DFT results

r2SCAN+U gives CuMgV2O6 (P21/c) a ΔHf of -2.3 eV/atom.
r2SCAN gives NiZrN2 (R-3m) a cell volume per atom of 14 Å^3/atom.
r2SCAN+rVV10 predicts that Au4MoTe4 (P21/m) has a cell volume per atom of 24 Å^3/atom.
r2SCAN+rVV10 gives Sb2SiTe5 (P-1) a cell volume per atom of 34 Å^3/atom.
r2SCAN+rVV10 predicts that Sm2PdGeRu2O12 (P312) has a bulk elastic modulus of 170 GPa.
r2SCAN+rVV10 gives BiO2 (C2/c) a calculated density of 9.54 g/cc and a cohesive energy (E_coh) of 3.92 eV/atom.
r2SCAN predicts that CuCoF8 (C2/c) has a bulk elastic modulus of 26 GPa.
PBEsol gives ZrTaCo2 (P21/m) a calculated density of 10.95 g/cc, an energy relative to competing phases of 16 meV per atom and an electronic DOS g(EF) of 0.89 per eV per atom.
r2SCAN+U predicts that rhombohedral FeF3 has a magnetic moment of 0.0 Bohr magnetons per atom.
r2SCAN+DMFT at 600 K with a fixed double counting gives W3CrPt8 (Fmmm) (double counting: fixed, bands: r2scan, kelvin: 600) a proportion of states on the magnetic ions at the poorer edge of the DMFT band gap, defined as 0 if the gap is absent or set by a broad band of 0.00 %.
r2SCAN+U predicts that CoWO3(BO3) (P-3) has a ΔHf of -2.0 eV/atom.
r2SCAN predicts that BaFe2S4 (Cccm) has a calculated density of 3.60 g/cc, an energy relative to competing phases of -54 meV per atom and a cohesive energy (E_coh) of 4.49 eV/atom.
PET-MAD, harmonic, on a structure that the potential relaxed and DFT didn't predicts that Ag2ZnCoS3 (Pm) has a minimum optical mode frequency at Γ from a machine-learning force field (MLFF, imaginary modes negative) of 4 cm^-1, a ML-potential frequency of the top Gamma-point phonon excluding the LO shift of 449 cm^-1, a minimum phonon frequency over cell-doubling q-points with a machine-learned interatomic potential (negative values denote imaginary frequencies) of -39 cm^-1, a largest imaginary phonon frequency from a machine-learning potential (given as negative, 0 if none) of -39 cm^-1 and a MLIP maximum phonon frequency of 449 cm^-1.
r2SCAN+rVV10 predicts that FeScSe3 (C2/m) has a calculated density of 4.67 g/cc, an energy relative to competing phases of 95 meV per atom and a cohesive energy (E_coh) of 4.53 eV/atom.
r2SCAN+rVV10 gives PtSiSb2 (Pca21) a calculated density of 8.84 g/cc, an energy relative to competing phases of 25 meV per atom, a cohesive energy (E_coh) of 4.51 eV/atom and an electronic DOS g(EF) of 0.03 per eV per atom.
r2SCAN+rVV10 gives Pb2TiO5 (Pc) a cell volume per atom of 13 Å^3/atom.